Computed values

r2SCAN predicts that ferberite (FeWO4) in P2/c (+2.25% biaxial strain in the (001) plane) has a n at 589 nm of 2.212 and a n at 193 nm of 1.782. Experimentally, unstrained FeWO4 (ferberite, P2/c) has a refractive index of 2.4 (at 671 nm).